crystal  space group  case  method  remark  result
(101) face of alpha-cristobalite SiO2 carrying 4.9 hydroxyls per square nanometre as single silanols  -  Zr atom (in C13H17O4Zr; bonded to O and 6 C, and to O of the surface) of the adsorbed product of the step O-Zr(MeCp)2(OMe)* + O3 → O-Zr(MeCp)(OMe)(MeCpO3)* (earlier: Zr(MeCp)2Me(OMe) binds at O-H and loses Me as CH4), adsorbed at an areal density of 0.61/nm²  r2SCAN ΔSCF on r2SCAN+rVV10 geometries  not checked against measurements; the product may have lower forms; less sure for a transition metal in a compound  core-level Zr 3d5/2 binding-energy shift (relative to Zr bonded to O and 11 C in gaseous Zr(MeCp)2Me(OMe)) 1.38 eV; initial-state part of the Zr 3d5/2 shift (relative to Zr bonded to O and 11 C in gaseous Zr(MeCp)2Me(OMe)) 1.81 eV; final-state (screening) part of the Zr 3d5/2 shift (relative to Zr bonded to O and 11 C in gaseous Zr(MeCp)2Me(OMe)) -0.43 eV
amorphous 2:3:1 indium-gallium-zinc oxide  -  O atom (neighbours Ga at 1.86 Å (which has 4 O), Ga at 1.91 Å (4 O), In at 2.13 Å (5 O)), quenched sample #7, defects: none, rearranged to lower energy, broadening: 1 eV, energy calibration: measured ZnO peak  r2SCAN with a full core hole  not checked against measurements; a learned potential made the glass  O K-edge XANES peak height (absolute cross section, peak 1 of 4) 1.30 Mb; cross section at the 2nd of 4 maxima in the O K-edge NEXAFS 1.11 Mb; O K-edge XANES peak cross-section (peak 3 of 4) 0.37 Mb; O K-edge absorption cross section at the 4th of 4 peaks 0.40 Mb
SiC  P6_3mc  cleavage on the (10-10) plane, 6H polytype, a cut that shares one atomic plane's atoms between the two sides, with Si and C outermost on both sides  HSE06 on r2SCAN geometries  not checked against measurements; may be of another magnetic state; may depend on the slab's thickness  ideal work of separation to form two surfaces relaxed with (1×1) periodicity 6.84 J m-2
cubic diamond (C)  -  Rh_{C}, total spin moment of 1 μB in the 0 charge state and 0 μB in the -1 charge state  HISS  the spin is unsure; such values missed their lab check  emission linewidth at 0 K for hole capture by the -1 charge state 0.25 eV
HfZrO4  Pc  Sr on Hf's site next to Ta on Hf's site, polar orthorhombic phase, Hf and Zr in alternate (001) planes, charge -2, spin 1/2, about C1 symmetry, nucleus: Sr with 8 O at 2.26 to 3.08 Å, part of the defect, 3.52 Å from the atom with the most spin  hybrid DFT (HSE06)  the isotropic part lacks core polarization  isotropic ⁸⁷Sr hyperfine coupling constant 0.19 MHz; axial hyperfine constant b(⁸⁷Sr) (with A∥ = a + 2b) -0.06 MHz
HfI4 + GeH3 → HfI3 + GeH3I (abstraction, gas phase)  -  -  PW6B95-D3(BJ)//ωB97X-D3(BJ)  the same calculation in ωB97M-V missed its lab check on transition metals' reaction enthalpies; strong spin-orbit coupling is left out  molar reaction enthalpy ΔrH at T = 298 K 69.5 kJ/mol
BAs  F-43m  O on As's site at the As core of the 30° Shockley partial, Burgers vector 1/6⟨112⟩, line along ⟨110⟩, glide plane (111), core structure: glide set, with its core atoms paired along the line, one defect per 13.5 Å of line  DFT (r2SCAN)  -  O nearest-neighbour distance at the dislocation core (q = -1) 1.44 angstrom; Löwdin charge on O at the dislocation core in charge state -1 -0.43 e; core-centre distance of the minimum-energy site, charge -1 1.1 angstrom; excess Voronoi cell volume in the defect-free core at its preferred segregation site (charge state -1) 12.8 %
reaction Ni(CH2CHCH2)(Cp)* → Ni(cyclo[CCHCHCHCH])(CH2CHCH2)* + H* on Ni-terminated δ-Ni2Si(100) (axes b < a < c) precovered with 5.7 CH3 per nm²  -  1.05 nm² surface supercell  harmonic transition-state theory on RPBE//rev-vdW-DF2  the layer rearranges into a higher form than its reference, and a lower one may exist; the barrier may be too low, as DFT didn't follow the whole path; may be too fast, as any rise to the separated fragments isn't counted; the reactant is unbound in this method, so this means little  200 °C forward rate constant, log10(k/s⁻¹) 4.6; 300 °C forward rate constant, log10(k/s⁻¹) 6.0; 400 °C forward rate constant, log10(k/s⁻¹) 7.0
(110) face of bare tantalum  -  ordered monolayer of the amine C12H27N (R-NH2 → RNH2*, R = dodecyl), areal density 4.35 nm⁻², 1-molecule supercell  optB88-vdW on rev-vdW-DF2 geometries  not checked against measurements; noisy by about 0.05 eV  substrate work function before coating 4.99 eV
bare NiO(100)  -  ligand transfer O* + SF4 → O-SF3* + F*, which hands F to a top Ni atom (originally bonded to 5 O), 1.38 nm² cell  r2SCAN+rVV10  not checked against measurements; a lower path may exist  Ea from the adsorbed state 0.55 eV; transition state energy with respect to the separated reactants -0.62 eV; reverse activation energy 0.21 eV; max_(i<j) (Ej − Ei) along the reaction path 0.55 eV
Ru on the Si site at the Σ9 (221)[1-10] symmetric tilt GB in CaF₂-type CoSi2  -  areal solute density 0.79 atoms/nm²  PBEsol + Landauer transport  the same calculation in r2SCAN missed its lab check on pure metals' clean boundaries; may not be converged  additional specific resistance due to the solute 0.98 fΩ m²; AR 2.87 fΩ m²; average reflection probability R 70.2 %; Landauer conductance per unit area 0.2443 ×10¹⁵ S/m²
Pb-doped InGaZnO4 (R3m, 11.1% of Zn sites substituted, 1.4×10²¹ cm⁻³)  -  Ga and Zn occupying separate layers, ordered neutral dopants, lattice vectors from the r2SCAN-relaxed undoped crystal  DFT (r2SCAN)  not checked against measurements  mean lattice strain Δa/a on cell relaxation 0.672 %; strain along the c axis if the cell were allowed to relax 1.360 %; linear strain transverse to c on releasing the cell constraint 0.328 %; linear lattice dilation per unit dopant density 4.93 Å3; calculated change in Eg due only to the lattice strain from the dopants -0.095 eV